DFT results

Q: What does r2SCAN meta-GGA give for the (11-20) surface of Fe6Al2B (space group P-62m)?
A: The γ_surf is 2.16 J m-2.

Q: What does r2SCAN meta-GGA give for CuTiO3 (space group P21/c)?
A: The bulk elastic modulus is 168 GPa.

Q: What does r2SCAN meta-GGA give for Mg2CuBS4 (space group I-4)?
A: The ρ is 2.90 g/cc, the energy above the convex hull of competing phases is 71 meV atom⁻¹ and the cohesion energy is 4.14 eV atom⁻¹.

Q: What does r2SCAN meta-GGA give for GaZnTi6 (space group P-6m2)?
A: The shear modulus G is 53 GPa and the tensile modulus is 136 GPa.

Task: estimate the HSE06 hybrid DFT result for ordered Ga0.75Al0.25N (space group Pm).
Answer: theoretical electronic band gap 3.69 eV
Experimentally, Ga0.75Al0.25N (alloy, amorphous) has an optical gap of 4.1 eV (film, from transmission cutoff near 300 nm, UV-visible transmission).

Task: estimate the r²SCAN+rVV10 result for K2GeTe4 (space group P2_1/c).
Answer: elongation ratio of the Wulff shape 1.4, degree of flatness of the equilibrium particle shape 1.583, Wulff area ratio A_{hkl}/A_total for the dominant form 37 %, weighted surface energy of the Wulff shape 0.24 J m-2, formation energy of a 5 nm nanoparticle -0.578 eV atom⁻¹ and sphericity Ψ of the equilibrium particle shape 0.86

Task: estimate the DFT (PBEsol) result for gamma-Nb4N3.
Answer: formation energy from the elements -1.17 eV atom⁻¹

Q: What does r²SCAN+rVV10 give for the (112) surface of La16RePd15Sb32 (space group I-42m)?
A: The γ_surf is 0.94 J m-2.

Q: What does HSE06 with spin-orbit coupling give for Bi2Ge3Te6 (space group R3m)?
A: The HSE06 energy gap without minus with spin-orbit interaction is 0.00 eV.

Q: What does r2SCAN meta-GGA give for CuMo2O7 (space group P2/c)?
A: The formation energy from the elements is -1.76 eV atom⁻¹.

Task: estimate the derived from HSE06, and from the study of doping limits (r²SCAN, against HSE06's band edges) result for Ti6Sr2O11N2 (space group C2/m).
Answer: energy span from the hole-doping limit to the electron-doping limit 0.06 eV

Q: What does r2SCAN meta-GGA give for the (11-22) surface of Zr5Sb3S (space group P6_3/mcm)?
A: The workfunction is 3.78 eV.

Task: estimate the r²SCAN for the defects, against the other code's G0W0 band edges result for Ti3Cd2O8 (space group C2/m).
Answer: p-type doping limit above the G0W0 VBM 1.89 eV and E_CBM(G0W0) − EF at the n-type doping limit 0.40 eV

Q: What does r2SCAN meta-GGA give for the (221) surface of Fe3Ir5 (space group Cmmm)?
A: The workfunction is 5.10 eV.

Task: estimate the r²SCAN+rVV10 result for NaRb8 (space group I4/mmm).
Answer: shear modulus G 1 GPa and tensile modulus 3 GPa

Q: What does r2SCAN meta-GGA give for Cs16SeF15 (space group Fm-3m)?
A: The formation energy from the elements is -2.62 eV atom⁻¹.